Calculated properties

r2SCAN meta-GGA gives copper at a Σ7 (0001) twist boundary in hexagonal close-packed ruthenium (0.75 solute atoms per nm²) (remark: this method missed its lab check) a solute segregation energy from its most stable site in bulk Ru to the most favourable segregation site (negative for exothermic segregation) of -0.58 eV.